Calculated properties

crystal & space group & functional & ΔH$_f$ [eV atom⁻¹] \\
\hline
hexagonal Si$_2$Sn & P6/mmm & LDA & 0.46 \\